Calculations on Cu3 Gd3 Sb4 in I-43d, #220 with r2SCAN+rVV10 yield a computed band gap Eg of 0.29 eV.
With DFT (r2SCAN), we obtain for As1 Ca2 H1 in R-3m, #166 a volume of 22.9 Å³/atom.
With PBE0, we obtain for Li2Mg(CO3)2 in P-1 a ΔEf of -2.03 eV atom⁻¹.
Calculations on Heusler Co2FeGe in Fm-3m with DFT (r2SCAN) yield a computed band gap Eg of 0.00 eV.
Calculations on Co4 Cu1 Fe1 S6 in C222, #21 with DFT (r2SCAN) yield a ΔEf of -0.51 eV atom⁻¹.
With DFT (PBE), we obtain for Cs2 Cu1 Mn1 S4 in Fddd, #70 a ΔEf of -0.83 eV atom⁻¹.
Calculations on Ce1 Gd1 Ni4 in F-43m, #216 with DFT (r2SCAN) yield a theoretical density of 9.68 g/cm3, an atomization energy per atom of 4.75 eV atom⁻¹ and a density of states at the Fermi level of 1.07 per eV per atom.
With r2SCAN+U, we obtain for Al2 O4 V1 in Imma, #74 a computed smallest valence-to-conduction band separation at the same k-point of 1.86 eV.
With DFT (r2SCAN), we obtain for Fe2PdSi in F-43m a maximum on-site magnetic moment of 3.01 μB, a saturation magnetisation μ_0M_s of 1.25 T, an absolute value of the spin polarization at EF of 4 % and an E(lowest non-FM order) − E(FM) of 83 meV per magnetic atom.
With GW (G0W0 from r2SCAN), we obtain for F6 P1 Rb1 in R-3, #148 (start: r²SCAN) a computed band gap Eg of 13.41 eV.
With r2SCAN+rVV10, we obtain for H1 I1 O2 Pb2 in C2/m, #12 a ΔEf of -1.03 eV atom⁻¹.
With r2SCAN+rVV10, we obtain for Tl2CdCl4 in P4/mmm a volume of 31.2 Å³/atom.
Calculations on TlSnS2 in P-3m1 with DFT (PBEsol) yield a ΔEf of -0.40 eV atom⁻¹.
With r2SCAN+rVV10, we obtain for C12 Cl1 F5 Pb2 Sn1 in P1, #1 (treated as non-magnetic) a ΔEf of -0.98 eV atom⁻¹.
Calculations on Cs2 K1 Mn1 O4 in P2_1/m, #11 with DFT (r2SCAN) yield a volume of 21.3 Å³/atom.
Calculations on F7 Fe2 Li1 Ni1 in P-1, #2 with r2SCAN+U yield a volume of 11.5 Å³/atom.
With r2SCAN+rVV10, we obtain for Cl5 Cs1 Hg4 in Cm, #8 a magnetic moment per atom of 0.00 Bohr magnetons per atom.
With hybrid DFT (HSE06), we obtain for K2NaTlF6 in Fm-3m a magnetic moment per atom of 0.00 Bohr magnetons per atom.
Calculations on Gd1 Rh2 Si2 in I4/mmm, #139 with r2SCAN+rVV10 yield a maximum on-site magnetic moment of 7.14 μB, a saturation magnetisation μ_0M_s of 0.00 T, an absolute value of the spin polarization at EF of 0.0 % and an E(lowest non-FM order) − E(FM) of -34 meV per magnetic atom.
With DFT (r2SCAN), we obtain for Co8 Ge3 Mn5 in Pm-3m, #221 a maximum on-site magnetic moment of 3.25 μB, a saturation magnetisation μ_0M_s of 1.46 T, an absolute value of the spin polarization at EF of 99 % and an E(lowest non-FM order) − E(FM) of 41 meV per magnetic atom.
Calculations on UPdAs2 in P4/nmm with DFT (r2SCAN) yield a ΔEf of -0.81 eV atom⁻¹.
Calculations on Zr5V2H13 in I-4m2 with DFT (r2SCAN) yield a magnetic moment per atom of 0.00 Bohr magnetons per atom.
With DFT-LDA, we obtain for Li10Cu2BN5 in R-3m (compare: mixture) a LDA-calculated energy gap of 0.00 eV.
Calculations on Fe1 Se4 V2 in Cm, #8 with DFT (r2SCAN) yield a maximum on-site magnetic moment of 3.47 μB and a saturation magnetisation μ_0M_s of 0.00 T.
With DFT (PBE), we obtain for MnCrF5 in C2/c a maximum on-site magnetic moment of 4.03 μB, a saturation magnetisation μ_0M_s of 0.00 T and an E(lowest non-FM order) − E(FM) of -4 meV per magnetic atom.
Calculations on Au1 Hf3 N1 in R-3c, #167 with DFT (PBE) yield a magnetic moment per atom of 0.00 Bohr magnetons per atom.
Calculations on PbSb2O6-type CaSb2O6 in P-31m, #162 with hybrid DFT (HSE06) yield a computed smallest valence-to-conduction band separation at the same k-point of 5.12 eV.
With DFT (r2SCAN), we obtain for Au1 Fe2 Ni1 Pd4 in P4/mmm, #123 a ΔEf of -0.12 eV atom⁻¹.
Calculations on Ba3 Cl6 O8 in Imm2, #44 with hybrid DFT (HSE06) yield a computed smallest valence-to-conduction band separation at the same k-point of 6.89 eV.
With hybrid DFT (HSE06), we obtain for Lu1 O6 Sr2 Ta1 in R-3, #148 a computed smallest valence-to-conduction band separation at the same k-point of 5.44 eV.
With spin-polarised G0W0 from HSE06, we obtain for Cr3 Cu1 O6 in R3, #146 (start: HSE06) an energy of the lowest unoccupied d state relative to the CBM (G0W0 on HSE06) of 0.00 eV.
Calculations on Li1 Mo1 O2 in P-1, #2 with hybrid DFT (HSE06) yield a magnetic moment per atom of 0.00 Bohr magnetons per atom.